r2SCAN+rVV10 predicts that initially clean Ni(100) after adsorption of 1.0 H atoms per nm² (0.96 nm² surface cell) (remark: from a provisional projection) has an ICOHP_avg,before of retained Ni–Ni back bonds for surface Ni that ends up bonded to 1 added H of -1.15 eV and a mean ICOHP of the intact Ni–Ni back bonds after modification, for surface Ni bonded to 1 added H of -1.06 eV.
r2SCAN+rVV10 predicts that F-covered NiAl(110) at a coverage of 26.0 F atoms/nm², starting from the clean surface (0.92 nm² surface cell) (remark: a rebuilt layer, which a real surface needn't reach; from a provisional projection) has an average ICOHP of the intact Al–Ni back bonds before surface modification (lifted surface Al bonded to 3 added F) of -1.63 eV and a mean ICOHP per surviving Al–Ni back bond on the modified surface (lifted surface Al bonded to 3 of the added F atoms) of -2.15 eV.